Simulation summary

Calculations on marcasite-type RuSb2(010) surface (13.3 Å thick film) with DFT (r2SCAN) yield an EA of 4.8 eV. Calculations on rocksalt OY(001) surface (7.2 Å thick film) with DFT (PBE) yield a N(E) within ~0.2 eV of EF of 0.436 states/eV per atom. With DFT (r2SCAN), we obtain for AlGaIn2S2Se4 [P1, #1] a CBM effective mass of 0.07 m0. Calculations on a neutral B interstitial in WMoSi4 [Pmmn] (24-atom cell) with DFT (PBE) yield a largest displacement of a host atom of 0.267 Å.